When O vacancy in freestanding monolayer SnO is calculated with HSE06 (remark: not checked against measurements), the formation energy when neutral (from O2 gas) is 4.09 eV, the formation energy when neutral (Sn-rich) is 1.74 eV and the formation energy when neutral (O-rich) is 4.09 eV.
When a Zn atom (bonded to 4 O at 1.95 to 2.08 Å) in a-GaZnO (Ga:Zn = 2:1) (pristine structure from quench run 1) is calculated with r2SCAN (remark: such values missed their lab check; a learned potential made the glass), the quadrupole coupling C_Q of ⁶⁷Zn is -10.8 MHz and the field-gradient asymmetry η is 0.39.
When rock salt-type GaN:In (16.7% of cations) (0 GPa, Ga40In8N48 quasirandom supercell, single configuration) is calculated with HSE06 on r²SCAN+rVV10 geometries (remark: not checked against measurements), the highest filled level relative to the wurtzite phase's (aligned at the anions) is 0.16 eV and the lowest empty level relative to the wurtzite phase's (aligned at the anions) is -0.57 eV.
When the gas-phase dissociative electron attachment e⁻ + GaMe2(AsH3) → GaMe(AsH3) + CH3⁻ is calculated with PBE0-D3(BJ)//ωB97X-D3(BJ) (remark: not checked against measurements), the thermochemical threshold energy at 0 K is 1.66 eV.
When an O atom (bonded to 2 Si at 1.59 to 1.74 Å with an angle of 125°; 3.4 Å from the defect's centre; 1.4 Å into the amorphous SiO2 from the interface) at an O vacancy with added F (charge -1; 3.8 Å into the amorphous SiO2 from the interface) in a stack of SiO2 on Si0.75Ge0.25(001) pseudomorphic to Si is calculated with HSE06 ΔSCF (remark: atoms' shifts narrowly missed their lab check; one small model of the interface; the alloy is an ordered stand-in), the core-level O 1s binding-energy shift (relative to the same atom without the defect) is -1.27 eV.
When a Ga atom (bonded to 4 O; to 5 O without the defect; 3.23 Å from the defect) at an O vacancy (charge +2; the missing O was bonded to 4 In; nearest metals In at 2.0 Å, In at 2.2 Å, In at 2.3 Å, In at 3.0 Å and Ga at 3.2 Å) in a-InGaO (In:Ga = 3:1) is calculated with r2SCAN (remark: such values missed their lab check; a learned potential made the glass), the quadrupole coupling C_Q of ⁷¹Ga is -14.4 MHz and the field-gradient asymmetry η is 0.48.
We ran HSE06 on r²SCAN geometries (VASP) on Ge on Si's site at the single Shockley stacking fault (3,1) on (0001) in SiC (P63mc) (4H polytype, Zhdanov numbers counted towards the Si face, charge 0, relative to its hexagonal site in the bulk) (remark: not checked against measurements) and found that its site energy (0.9 Å from the fault's middle towards the anion face, in cubic stacking) is 0.019 eV and its site energy (1.6 Å from the fault's middle towards the cation face, in hexagonal stacking) is 0.001 eV.
When the reaction O-H* + SiH3(NSi2H6) → O-SiH2(NSi2H6)* + H2 (first ligand exchange) on α-cristobalite SiO2(101) with a single-silanol surface concentration of 4.9 × 10¹⁴ cm⁻² (lateral cell size 1.63 nm²) is calculated with r²SCAN+rVV10, the H-H distance at the transition state (a bond that the reaction forms) is 1.27 Å, the Si-O distance at the transition state (a bond that the reaction forms) is 1.85 Å, the O-H distance at the transition state (a bond that the reaction breaks) is 1.07 Å, the Si-H distance at the transition state (a bond that the reaction breaks) is 1.78 Å and the lower bound on the transition state's imaginary frequency is 764 cm-1.
When the gas-phase reaction WF6(NH3) → WF6 + NH3 is calculated with a collision-limit estimate on CCSD(T)//PBE0-D3(BJ) (remark: not checked against measurements), the log10 of an upper bound on the high-pressure rate constant in s⁻¹ (200 °C) is 12.9.
We ran ωB97M-V/C-PCM//B3LYP-D4 with no outer waters on the aqueous complexation reaction [Ga(H2O)6]³⁺ + CO3²⁻ = [Ga(HCO3)(OH)(H2O)4]⁺ + H2O (ligand, in any protonation state: carbonate) (remark: the same calculation in ωB97M-V/SMD missed its lab check) and found that its log10 of the binding constant at 25 °C is 51.0.
We ran r²SCAN-D4//ωB97X-D3(BJ) on the gas-phase dissociation SiMe2(OEt) → SiMe2 + OEt (remark: not checked against measurements; a structure keeps a stray imaginary mode) and found that its bond dissociation energy at 0 K is 3.83 eV.
When the reaction Si-O + H2O → Si-OH + H-O of one molecule with one Si-O bond in a-Zn2SiO4 (at one 1.65 Å bond picked as typical, with the attacked Si bonded to 4 O, and the leaving O to 1 Si and 2 Zn at angles of 117° and 134° to the bond, in the product) is calculated with r²SCAN+rVV10 (remark: a learned potential made the glass; other bonds change too), the distance from the attacked Si to the leaving O is 3.58 Å, the distance from the attacked Si to the molecule's O is 1.64 Å, the distance from the molecule's O to the transferred H is 2.59 Å and the distance from the leaving O to the transferred H is 0.98 Å.
We ran HISS on a V_N defect in the vicinity of the interface between hBN and the MoS2 monolayer (5.1 Å into the h-BN from interface 2, at a site bonded to 3 B, Fermi level at the VBM of monolayer MoS2, against N2 molecules) (remark: one site in one model; not converged with the cell's size; not checked against measurements) and found that its formation energy (charge +1) is 5.47 eV.
We ran ωB97X-D3(BJ) on the gas-phase protolysis Al(CH3)2Cl + N2H4 → Al(NH2NH)(CH3)Cl + CH4 and found that its activation entropy at 298 K and 1 bar (from separated reactants, singlet path) is -170.6 J/(mol K) and its zero-point contribution to the activation enthalpy (from separated reactants, singlet path) is -3.8 kJ/mol.
When the reaction CH4* → CH3* + H* on Si-terminated tetragonal MoSi2(112) is calculated with r²SCAN+rVV10//rev-vdW-DF2 (remark: the same calculation in rev-vdW-DF2 missed its lab check), the activation barrier from the adsorbed reactant is 1.42 eV and the energy of the transition state relative to the gas-phase reactant is 1.27 eV.
We ran r²SCAN+rVV10 on Be-alloyed rock-salt MgO containing 2 Be in place of Mg per 16 formula units (one quasi-random cell, (111) film clamped to the lattice of NbN, space group P1, pseudocubic axes a ≤ b ≤ c) (remark: this method missed its lab check; r2SCAN+rVV10 missed a lab check of how strain shifts anatase's soft mode) and found that its soft-mode frequency along a is 389 cm-1, its soft-mode frequency along b is 368 cm-1, its soft-mode frequency along c is 302 cm-1, its soft-mode share of the ionic permittivity along a is 0.07, its soft-mode share of the ionic permittivity along b is 0.09 and its soft-mode share of the ionic permittivity along c is 0.13.